Computed values

When lanthanum gold silicide (La2Au3Si) (Fmmm, #69) is calculated with r2SCAN (remark: metallic, and in good metals electrons carry most of the heat), the bulk over shear modulus is 3.10, the longitudinal sound speed is 3.48 km/s, the transverse sound speed is 1.65 km/s, the mean sound speed is 1.86 km/s, the Debye temperature is 192 K and the minimum lattice thermal conductivity is 0.46 W/(m K).
We ran r2SCAN on Sr2Au4Ga3Al intermetallic (P-4m2, #115) (remark: metallic, and in good metals electrons carry most of the heat) and found that its bulk over shear modulus is 2.89, its longitudinal sound speed is 3.52 km/s, its transverse sound speed is 1.71 km/s, its mean sound speed is 1.92 km/s, its Debye temperature is 206 K and its minimum lattice thermal conductivity is 0.50 W/(m K).